First-principles data

r2SCAN+rVV10//rev-vdW-DF2 run on an adlayer of dmbd on Ru(0001), 1.59 nm² cell, dmbd: 2,3-dimethylbutadiene (remark: not checked against measurements; a forced packing, past saturation; lies above a mixture of thinner and denser layers in rev-vdW-DF2) finished: mean adsorption energy per adsorbate (negative if bound) (3.1 per nm²) = -1.87 eV